Computed values

Ni + S⁻ dissociation channel of gas-phase NiS⁻; ωB97M-V//ωB97X-D3(BJ) (remark: not checked against measurements; a ground state's spin is unsure); fragmentation energy at 0 K: 3.08 eV
hydroxylated α-Al2O3(0001), with 15.3 bridging OH per nm², C atom (bonded to 2 H, C and Ga; one of 3 alike) of intact adsorbed GaEt3, coverage 0.73 per nm²; HSE06 ΔSCF on r2SCAN+rVV10 geometries (remark: its lab check passed, but had no case like this); C 1s core-level binding energy (CLBE, from the surface's pre-adsorption vacuum level, aligned to one measured peak): 287.92 eV
amorphous indium gallium zinc oxide with an atomic ratio of In:Ga:Zn = 2:2:1, O atom (bonded to 1 In and 2 Ga at 1.85 to 2.05 Å), defect-free, melt-quenched sample 4; HSE06 on r2SCAN geometries (remark: such values missed their lab check; a learned potential made the glass); ¹⁷O QCC (C_Q): 7.14 MHz
(NH2 + H)/Si(100)-(2×1) (one pair per dimer, all NH2 on one side of the row), intact adsorbed AlMe2Cl, adsorbed at an areal density of 0.85/nm²; r2SCAN on r2SCAN+rVV10 geometries; E_vac(with adsorbate) − E_vac(without adsorbate): 0.66 eV